First-principles data

HSE03 run on KNa2TlBr2Cl2 (P2/m) finished: transverse sound velocity v_t of the polycrystalline aggregate = 1.612 km/s, Debye characteristic temperature from elastic data = 172.2 K
MACE-MPA-0 (machine-learned potential) run on cubic Al1 Ga1 Pd1 Ru1 (F4̄3m) finished: min. optical phonon freq. at Γ (imag. as negative) = 157.7 cm⁻¹
HSEsol run on tetragonal Co3 Ti1 Zn2 (P4/mmm) finished: computed band gap = 0.00 eV
LDA run on monoclinic Al3 Ga1 O8 Ti1 (Cm) (remark: doubtful: it includes the strain energy of another functional's geometry) finished: heat of formation = -3.10 eV atom⁻¹
PBEsol run on tetragonal BaO₂ (I4/mmm) finished: computed E_g (direct) = 2.096 eV
r2SCAN+D3(BJ) run on orthorhombic Ga1 Lu1 Te3 (Cmc2₁) finished: min. optical phonon freq. at Γ (imag. as negative) = 26.78 cm⁻¹
SOGGA run on orthorhombic N3 Ti1 Zr2 (Immm) finished: density of electronic states g(E) within roughly 0.2 eV on either side of the Fermi level = 0.386 states/eV per atom
r2SCAN run on Ti2CrN (P-3m1) finished: magnetic moment = 0.00 μB per atom
GW (G0W0 from r2SCAN) run on tetragonal As1 Cu1 Ga2 S2 (I4̄m2) finished: computed band gap = 0.67 eV
HSE06 run on RuIr (P-6m2) (remark: doubtful: it includes the strain energy of another functional's geometry) finished: heat of formation = -0.01 eV atom⁻¹
r2SCAN run on rhombohedral Cu1 Ir1 Mo3 Ti3 (R3) finished: density of electronic states g(E) within roughly 0.2 eV on either side of the Fermi level = 0.728 states/eV per atom
r2SCAN run on monoclinic Au5 Pt1 (C2/m), at 8 GPa finished: min. optical phonon freq. at Γ (imag. as negative) = 64.93 cm⁻¹
r2SCAN run on tetragonal Ag2 Au1 Cu1 Sb2 (P4̄m2) finished: density of electronic states g(E) within roughly 0.4 eV on either side of the Fermi level = 0.290 states/eV per atom, Γ-point frequency of the computational cell's topmost phonon branch = 153.7 cm⁻¹, mixing enthalpy with respect to P4/nmm AgCuSb and P4/nmm AgAuSb = 7.825 meV atom⁻¹
SevenNet-l3i5 (machine-learned potential) run on cubic Au1 Ba2 Cu1 (Fm3̄m) finished: aggregate compressional wave velocity V_P = 2.320 km/s, transverse sound velocity v_t of the polycrystalline aggregate = 1.167 km/s, Debye characteristic temperature from elastic data = 121.1 K
MACE-MPA-0+D3(BJ) (machine-learned potential) run on tetragonal Ag1 B1 Ge1 O4 (I4̄) finished: heat of formation = -1.70 eV atom⁻¹
HISS run on orthorhombic Cl1 F3 K2 Pd1 (Amm2) finished: computed band gap = 4.53 eV
EAM (force field) run on orthorhombic Ni1 Pt2 W1 (Pmmm) finished: volume = 14.6 Å3/atom
r2SCAN run on L12 TaRh₃, strained +6.75% in shear between [110] and [001] finished: density of electronic states g(E) within roughly 0.2 eV on either side of the Fermi level = 0.506 states/eV per atom, average electron speed at the Fermi level = 5.474 10⁵ m/s, strain energy per atom = 42.24 meV atom⁻¹, τ = 13.80 GPa
rev-vdW-DF2+SOC run on tetragonal K2 Ni1 O2 Sr2 Te2 (I4/mmm) (remark: not the ground state) finished: density of electronic states g(E) within roughly 0.2 eV on either side of the Fermi level = 0.353 states/eV per atom, maximum atom-resolved spin moment = 1.066 μ_B, maximum on-site orbital magnetic moment (absolute value) = 0.134 μ_B
SCAN0 run on Rb4IrO4 (C2/m) finished: magnetic moment = 0.33 μB per atom
HSE06 run on orthorhombic Hf1 N1 Ta1 (Cmmm), in the HfZrN lattice finished: computed band gap = 0.00 eV
HSE03 run on rhombohedral In1 O2 V1 (R3̄m), strained +1.5% in shear between [0001] and [11̄00] finished: density of electronic states g(E) within roughly 0.2 eV on either side of the Fermi level = 0.042 states/eV per atom, spin polarisation of the electronic states near the Fermi level = -21.17 %, maximum atom-resolved spin moment = 1.668 μ_B, strain energy per atom = 0.391 meV atom⁻¹, τ = 0.639 GPa
SCAN+rVV10 run on orthorhombic Cd3 Mg1 Te4 (Amm2) finished: computed E_g (direct) = 1.354 eV
r2SCAN run on trigonal Ba1 O8 Si2 Sr2 Zn1 (P3̄m1) finished: volume = 13.2 Å3/atom
r2SCAN+D4 run on monoclinic Ag1 Au1 Rb2 Te2 (C2/m) finished: effective mass of electrons = 0.38 m₀
PET-OMat-S (machine-learned potential) run on monoclinic Pd6 Sc4 Ti1 V1 (C2/m) finished: bulk modulus = 110 GPa
r2SCAN run on trigonal Pt2 Sr1 Zn2 Zr1 (P3̄m1) finished: density of electronic states g(E) within roughly 0.2 eV on either side of the Fermi level = 0.635 states/eV per atom, directionally averaged bare plasma frequency = 4.621 eV, ħω_p,ab = 5.392 eV, ω_p ∥ c = 2.432 eV, product of resistivity and electron mean free path, averaged over directions = 13.04 10⁻¹⁶ Ω m², resistivity–mean free path product in the basal plane = 10.04 10⁻¹⁶ Ω m²
LDA run on tetragonal As2 Mg2 Na1 Rb1 (P4mm) finished: volume = 25.1 Å3/atom
PBEsol run on quaternary Heusler MnCoNiSn (F4̄3m), -1% equibiaxial strain in (001) finished: volume = 13.1 Å3/atom
LDA run on rhombohedral Se1 Te1 Zn2 (R3m), +1% equibiaxial strain in (0001) finished: computed band gap = 0.36 eV [expt.: unstrained ZnSe0.5Te0.5 (alloy, F-43m): band gap 2.3 eV]
LDA run on rhombohedral Ga3 O6 Sc1 (R3̄) finished: heat of formation = -2.54 eV atom⁻¹
r2SCAN run on monoclinic Br1 Cd3 I2 P1 (Pm), +1.5% uniaxial deformation along [010] finished: strain energy per atom = 0.858 meV atom⁻¹, tension-positive uniaxial stress = 0.514 GPa